Computed values

r2SCAN with semicore states gives an O atom (bonded to 3 In and 1 Ga at 1.85 to 2.28 Å) in amorphous In-Ga oxide (In:Ga = 2:1) (defect-free, quenched sample 6) (remark: such values missed their lab check; a learned potential made the glass) a ¹⁷O quadrupolar coupling constant C_Q of -3.16 MHz. DD-PBE0 on HSE06 geometries predicts that a substitutional tungsten impurity (W_C) in cubic diamond (C) (charge -1, spin 1/2, about D2d symmetry, nucleus: W with 12 C at 1.86 to 2.60 Å, part of the defect and with the most spin) (remark: transition-metal guests' couplings missed their lab check; much of the isotropic part may be the PAW potential's error; the PAW potential made test molecules' isotropic parts too large; the orbital term is left out, and may be large; the isotropic part lacks core polarization) has an isotropic component of the ¹⁸³W hyperfine interaction of -85.6 MHz. r2SCAN meta-GGA predicts that a free-standing [110] nanowire (d = 0.63 nm) of Ru2Al3 in I4/mmm (10-atom Al6Ru4 repeat unit, axial transport at 300 K) (remark: not checked against measurements; magnetic here, unlike the bulk, perhaps spuriously) has a ballistic conductance of 2.88 G₀, a specific ballistic conductance Gb/A of 0.720 ×10¹⁵ S/m², a ballistic conductance per area normalized to the bulk value of 1.40, a ratio of electrical conductivity to that of the bulk for a common constant relaxation time of 1.26 and a ratio of majority-spin to total ballistic conductance of 38 %. r2SCAN+rVV10 on rev-vdW-DF2 geometries predicts that an ordered monolayer of the amine C4H11N (R-NH2 → RNH2*, R = butyl) on bare β-Mo2N(001) (5.54 molecules per nm², 1 per cell) (remark: not checked against measurements; r2SCAN+rVV10's magnetism here may be an artefact; the uncoated surface has a lower, rebuilt form) has a SAM formation energy per molecule vs the unfunctionalized surface and gas-phase precursor (negative if exothermic) of -1.39 eV. r2SCAN ΔSCF on r2SCAN+rVV10 geometries gives a C atom (in a molecule with no bond to the surface; bonded to 2 H and 2 C) of intact adsorbed EtCOOH on β-Si3N4(0001) surface with 6.0 NH2 and 6.0 NH groups per nm² (θ = 0.67 nm⁻²) (remark: not checked against measurements) a core-level C 1s binding-energy shift (relative to C bonded to 2 H and 2 C in gaseous EtCOOH) of -1.86 eV, an initial-state part of the C 1s shift (relative to C bonded to 2 H and 2 C in gaseous EtCOOH) of -0.93 eV and a final-state (screening) part of the C 1s shift (relative to C bonded to 2 H and 2 C in gaseous EtCOOH) of -0.93 eV. HSE06 hybrid DFT gives a vacancy–hydrogen defect pair (V_Ga–H_i) in cubic GaAs (M_tot = 2 μ_B at q = 0, M_tot = 1 μ_B at q = -1) (remark: the spin is unsure; such energies were too low in their lab check) a vertical PL energy, conduction band electron captured by the defect at q = 0 of 1.03 eV and an E_opt (vertical), hole photoionization to the valence band from charge 0 of 0.32 eV. r2SCAN meta-GGA gives a substitutional platinum impurity (Pt_Re) in Re in P63/mmc (remark: not checked against measurements) a solution energy of Pt relative to bulk Pt of -0.76 eV. collision-limit rate theory on ωB97M-V//ωB97X-D3(BJ) gives the gas-phase protolysis Nb(NH2)3F2 + NH3 → Nb(NH2)4F + HF (remark: this method missed its lab check on rates; no saddle was found, and the real rate may be far lower) an upper limit to log₁₀ k at 100 °C (high-pressure limit, k in cm³ molecule⁻¹ s⁻¹) of -23.8, an upper limit to log₁₀ k at 200 °C (high-pressure limit, k in cm³ molecule⁻¹ s⁻¹) of -20.8, an upper limit to log₁₀ k at 300 °C (high-pressure limit, k in cm³ molecule⁻¹ s⁻¹) of -18.7 and an upper limit to log₁₀ k at 400 °C (high-pressure limit, k in cm³ molecule⁻¹ s⁻¹) of -17.3. LAK on r2SCAN geometries gives an In atom (bonded to 4 O; to 5 O without the defect; 2.24 Å from the defect) at an O vacancy (charge 0; the missing O was bonded to 3 In and 1 Zn; nearest metals In at 1.2 Å, In at 2.2 Å, In at 2.4 Å, Zn at 2.6 Å and In at 3.6 Å) in amorphous ternary oxide containing indium and zinc in a mole ratio of 2 to 1 (remark: such values missed their lab check, which had only other elements; a learned potential made the glass; it may ionize in a larger cell) an indium-115 quadrupolar coupling C_Q of -183 MHz. r2SCAN ΔSCF on HSE06 geometries predicts that a Si atom (bonded to 3 N at 1.75 to 1.83 Å and 1 Si at 2.57 Å; 1.3 Å from the defect's centre; 3.3 Å into the amorphous Si3N4 from the interface at the N face (000-1) of GaN) at an N vacancy (charge +1; 4.0 Å into the amorphous Si3N4 from the interface at the N face (000-1) of GaN) in a stack of Si3N4 on polar-face GaN (remark: atoms' shifts narrowly missed their lab check; one small model of the interface; the frozen core made Si's shifts 12% too large in test molecules) has a core-level shift (CLS) of Si 2p from its mean binding energy inside the pristine (defect-free) amorphous Si3N4 of -0.50 eV. r2SCAN+rVV10 predicts that a free-standing (101) film of 6 cation layers cut from tetragonal (P42/nmc) HfO2 (indexed on a 3.6 × 3.6 × 5.2 Å cell, with 2 H2O taken up on each face, doped with 2 Gd for Hf and 1 O vacancy per 45 Å² cell, dopants in the outermost cation layer at the face with the lower vacuum level before doping) (remark: this method missed its lab check; includes the doped film's leaving its phase; the doped film is only metastable with the dopants in the middle) has a segregation energy E_seg relative to the centre of the film (negative if favourable) of -0.422 eV per Gd. RPBE gives Sb substituting for Si at the coincidence interface of Si-terminated CoSi2(111) with N-terminated wurtzite AlN(000-1) (one solute atom per 1.10 nm², matched at 9:13 surface cells, rotated by 13.9°, AlN strained by 0.7% and 0.7%) (remark: the same calculation in r2SCAN missed its lab check; an idealized interface, with no sites tried inside the AlN; the conductor would break within itself first) a solute-induced change in the work of separation per solute atom in the Rice-Wang model, solute on the CoSi2 side after fracture (negative = embrittling) of -1.17 eV. r2SCAN meta-GGA predicts that an O atom (bonded to 1 In and 2 Ga; 2.83 Å from the defect) (the lower in coupling of 2 such) at interstitial H (charge -1; as H on metal; nearest metals Ga at 1.6 Å, Zn at 2.7 Å, Ga at 3.1 Å, Ga at 3.2 Å and Zn at 3.3 Å) in amorphous In-Ga-Zn oxide (In:Ga:Zn = 1:4:1) (remark: such values missed their lab check; a learned potential made the glass; usually not the lowest form at this charge) has a ¹⁷O quadrupolar coupling constant C_Q of 2.90 MHz and an EFG tensor asymmetry of 0.86. HSE06 hybrid DFT predicts that oxygen at an interstitial site (O_i) in w-AlN (net spin moment: 1 μB for charge -1, 0 μB for charge -2, metastable defect configuration for charge -1) (remark: one charge is never the lowest (negative U); such values missed their lab check) has a structural relaxation energy of the q = -1 state from the atomic positions of the q = -2 state of 0.98 eV, a S (q = -1, from the q = -2 geometry) of 20, a ħω_eff, charge state q = -1, along the -1/-2 configuration coordinate of 42 meV, a structural relaxation energy of the q = -2 state from the atomic positions of the q = -1 state of 1.61 eV, a S (q = -2, from the q = -1 geometry) of 33 and a ħω_eff, charge state q = -2, along the -1/-2 configuration coordinate of 45 meV. LC-ωPBE-D3(BJ)/SMD//B3LYP-D4 with no outer waters gives the aqueous equilibrium [Sb(OH)6]⁻ + C2H2O4 ⇌ [Sb(C2O4)(OH)4]⁻ + 2 H2O (ligand, in any protonation state: oxalate) (remark: not checked against measurements, and ωB97M-V/SMD's mean absolute error on binding constants is 9.3 log units) a log10(Keq) at T = 25 °C of 12.3. LAK on r2SCAN geometries predicts that an O atom (bonded to 1 In and 2 Ga; 3.37 Å from the defect) at interstitial H (charge +1; as a hydroxyl; nearest metals Ga at 2.6 Å, Ga at 2.6 Å, In at 2.7 Å, Zn at 2.8 Å and Ga at 2.8 Å) in amorphous InGaZnO_x (In/Ga/Zn molar ratio 2/3/1) (remark: such values missed their lab check; a learned potential made the glass; includes a lasting rearrangement of the glass) has a ¹⁷O quadrupolar coupling constant C_Q of 4.79 MHz.